{"formula": "SnSi3", "sg": "Cmcm", "case": "-2.25% biaxial strain in the (100) plane, other dimensions held", "xc": "DFT (PBEsol)", "remark": "doubtful", "energy relative to the unstrained cell [meV/atom]": 12.04}
{"formula": "Ni2Ga2Sn", "sg": "P-3m1, No. 164", "case": "-1.5% biaxial strain in the (0001) plane", "xc": "DFT-LDA", "remark": "doubtful", "energy relative to the unstrained cell [meV/atom]": 5.101}
{"formula": "TeS2 (tellurium disulfide)", "sg": "P-3m1, No. 164", "case": "-1.5% biaxial strain in the (0001) plane", "xc": "PET-OMat-S+D3(BJ) (machine-learned potential)", "energy relative to the unstrained cell [meV/atom]": 4.537, "mean in-plane stress, positive in tension [GPa]": -2.039}
{"formula": "In2GaN3", "sg": "P-3m1, No. 164", "case": "+0.75% uniaxial strain along [0001]", "xc": "GFN1-xTB (tight binding)", "energy relative to the unstrained cell [meV/atom]": 0.295, "uniaxial stress, positive in tension [GPa]": 0.912}
{"formula": "NaH2N", "sg": "P-421m, No. 113", "case": "-0.5% biaxial strain in the (001) plane", "xc": "DFT-LDA", "energy relative to the unstrained cell [meV/atom]": 0.140, "mean in-plane stress, positive in tension [GPa]": -0.346}
{"formula": "Sb4AlNAs4", "sg": "I-4, No. 82", "case": "-1% uniaxial strain along [110]", "xc": "HSE06 hybrid DFT", "energy relative to the unstrained cell [meV/atom]": 0.310, "uniaxial stress, positive in tension [GPa]": -0.404}
{"formula": "K4SeSO6", "sg": "P3m1, No. 156", "case": "-2% biaxial strain in the (0001) plane", "xc": "r2SCAN meta-GGA", "energy relative to the unstrained cell [meV/atom]": 2.963, "mean in-plane stress, positive in tension [GPa]": -1.295}
{"formula": "CNH6F", "sg": "R3m, No. 160", "case": "+1.5% biaxial strain in the (0001) plane", "xc": "r2SCAN+D3(BJ)", "energy relative to the unstrained cell [meV/atom]": 0.536, "mean in-plane stress, positive in tension [GPa]": 0.725}
{"formula": "theta-alumina", "case": "+1.6% uniaxial strain along [100]", "xc": "rigid-ion Morse (force field)", "energy relative to the unstrained cell [meV/atom]": 1.037, "uniaxial stress, positive in tension [GPa]": 2.353}
{"formula": "MgBeSn2P2As2", "sg": "P1", "case": "+3% biaxial strain in the (001) plane, other dimensions held", "xc": "DFT (PBEsol)", "energy relative to the unstrained cell [meV/atom]": 16.88, "mean in-plane stress, positive in tension [GPa]": 3.643}
{"formula": "ZnBeSe2", "sg": "I-42d", "case": "+3% shear strain between [110] and [001]", "xc": "DFT (PBEsol)", "energy relative to the unstrained cell [meV/atom]": 2.789, "shear stress [GPa]": 1.537}
{"formula": "SnSTe", "sg": "I212121, No. 24", "case": "-3% uniaxial strain along [100], other dimensions held", "xc": "DFT (PBEsol)", "energy relative to the unstrained cell [meV/atom]": 3.163, "uniaxial stress, positive in tension [GPa]": -1.068}
{"formula": "CsCaP", "sg": "P4/nmm", "case": "-0.5% biaxial strain in the (001) plane", "xc": "PET-OMat-S (machine-learned potential)", "energy relative to the unstrained cell [meV/atom]": 0.250, "mean in-plane stress, positive in tension [GPa]": -0.224}
{"formula": "YScInN3", "sg": "P3m1, No. 156", "case": "-3% biaxial strain in the (0001) plane, other dimensions held", "xc": "DFT-LDA", "energy relative to the unstrained cell [meV/atom]": 36.89, "mean in-plane stress, positive in tension [GPa]": -17.07}
{"formula": "CsH2I", "sg": "Pmmn", "case": "+1.6% biaxial strain in the (001) plane", "xc": "DFT (PBEsol)", "energy relative to the unstrained cell [meV/atom]": 0.792, "mean in-plane stress, positive in tension [GPa]": 0.256}
{"formula": "K2YO6I", "sg": "Fm-3m, No. 225", "case": "+3% biaxial strain in the (001) plane, other dimensions held", "xc": "DFT (PBEsol)", "energy relative to the unstrained cell [meV/atom]": 21.44, "mean in-plane stress, positive in tension [GPa]": 7.825}
{"formula": "Hf2SnS4TeSe", "sg": "Cm", "case": "+3.38% shear strain between [100] and [010]", "xc": "HSE06+D3(BJ)", "energy relative to the unstrained cell [meV/atom]": 1.398, "shear stress [GPa]": 0.548}
{"formula": "Mo3WN2", "sg": "Pmm2", "case": "-1% uniaxial strain along [001]", "xc": "PET-OMat-S (machine-learned potential)", "energy relative to the unstrained cell [meV/atom]": 1.251, "uniaxial stress, positive in tension [GPa]": -3.245}
{"formula": "Li3AgCl4", "sg": "R3m", "case": "+2% biaxial strain in the (0001) plane", "xc": "r2SCAN meta-GGA", "energy relative to the unstrained cell [meV/atom]": 1.933, "mean in-plane stress, positive in tension [GPa]": 0.694}
{"formula": "In2Ga3As2Sb3", "sg": "R3m, No. 160", "case": "+1% biaxial strain in the (10-10) plane, other dimensions held", "xc": "HSE06 hybrid DFT", "energy relative to the unstrained cell [meV/atom]": 2.360, "mean in-plane stress, positive in tension [GPa]": 1.287}
{"formula": "CdZnS2", "sg": "P-4m2, No. 115", "case": "+0.8% uniaxial strain along [001]", "xc": "Stillinger-Weber (force field)", "energy relative to the unstrained cell [meV/atom]": 0.336, "uniaxial stress, positive in tension [GPa]": 0.610}
{"formula": "In2GaTe3", "sg": "P-3m1", "case": "+2% biaxial strain in the (0001) plane", "xc": "vdW-DF2", "remark": "doubtful", "energy relative to the unstrained cell [meV/atom]": 4.178}
{"formula": "β-CuCNS", "sg": "P63mc, No. 186", "case": "+1% biaxial strain in the (10-10) plane, other dimensions held", "xc": "DFT (PBEsol)", "energy relative to the unstrained cell [meV/atom]": 1.905, "mean in-plane stress, positive in tension [GPa]": 1.797}
{"formula": "Si", "sg": "Ia-3", "case": "+2.4% uniaxial strain along [111], other dimensions held", "xc": "Stillinger-Weber (force field)", "energy relative to the unstrained cell [meV/atom]": 1.588, "uniaxial stress, positive in tension [GPa]": 1.541}
{"formula": "zinc-blende beryllium sulfide", "case": "+3% biaxial strain in the (001) plane", "xc": "r2SCAN meta-GGA", "energy relative to the unstrained cell [meV/atom]": 13.25, "mean in-plane stress, positive in tension [GPa]": 4.782}
{"formula": "Sn3Ge4C", "sg": "P3m1, No. 156", "case": "+2% uniaxial strain along [0001]", "xc": "GFN1-xTB (tight binding)", "energy relative to the unstrained cell [meV/atom]": 2.716, "uniaxial stress, positive in tension [GPa]": 1.865}
{"formula": "GaAlN2", "sg": "Pmn21, No. 31", "case": "-1.5% biaxial strain in the (001) plane", "xc": "r2SCAN meta-GGA", "energy relative to the unstrained cell [meV/atom]": 7.696, "mean in-plane stress, positive in tension [GPa]": -7.441}
{"formula": "In4P3As", "sg": "P3m1, No. 156", "case": "+1.6% uniaxial strain along [0001]", "xc": "vdW-DF3-opt2", "energy relative to the unstrained cell [meV/atom]": 1.903, "uniaxial stress, positive in tension [GPa]": 1.525}
{"formula": "4H-tin disulfide", "case": "-2.4% uniaxial strain along [11-20]", "xc": "rev-vdW-DF2", "energy relative to the unstrained cell [meV/atom]": 5.004, "uniaxial stress, positive in tension [GPa]": -2.871}
{"formula": "ZnHfN2", "sg": "P3m1, No. 156", "case": "+4.5% uniaxial strain along [0001], other dimensions held", "xc": "PET-MAD-S 1.6 (machine-learned potential)", "energy relative to the unstrained cell [meV/atom]": 27.84, "uniaxial stress, positive in tension [GPa]": 16.18}
{"formula": "Mg2AsP7", "sg": "P1, No. 1", "case": "+1% biaxial strain in the (001) plane", "xc": "PET-MAD-S 1.6 (machine-learned potential)", "energy relative to the unstrained cell [meV/atom]": 1.357, "mean in-plane stress, positive in tension [GPa]": 1.067}
{"formula": "nickel orthosilicate spinel", "case": "+0.8% biaxial strain in the (110) plane", "xc": "SevenNet-0 (machine-learned potential)", "energy relative to the unstrained cell [meV/atom]": 1.118, "mean in-plane stress, positive in tension [GPa]": 2.339}